Simulation summary

RPBE//r2SCAN+rVV10 run on TiN(111), with a full layer of O in the places of the next N, and H on one O in three, reaction O-H* + RuO4 → O* and (RuO4·H)*, 0.93 nm² cell (remark: r2SCAN+rVV10 missed its lab check on barriers; includes a rearrangement of the surface) finished: activation barrier from the adsorbed state = 0.15 eV
rev-vdW-DF2 run on the reaction CH3CH2I* → CH3CHI* + H* on Ir(111) (remark: a reactant or product has no intact minimum) finished: length of the breaking C-H bond in the transition state = 1.29 angstrom, abs(ν_imag) at the TS, rigid slab = 352 cm⁻¹, Q_ads^TS (Bader, net) = 0.25 e, ZPE difference between transition state and initial state = -0.10 eV
RPBE//rev-vdW-DF2 run on *SiCl₃CH₂CHCH₂ → *SiCl₂CH₂CHCH₂ + *Cl on the Co/Si-terminated CoSi(100) facet (remark: DFT didn't follow the whole path) finished: ETS − E(gas-phase reactant) = 0.34 eV
DFT-r2SCAN run on W_Al at the Σ3 (111)[11̄0] STGB in CsCl-type RhAl, one solute per 0.61 nm² of GB, occupying the most loosely packed Al site (remark: not checked against measurements) finished: ΔE_seg from a substitutional site in bulk RhAl (negative = attractive) = -0.53 eV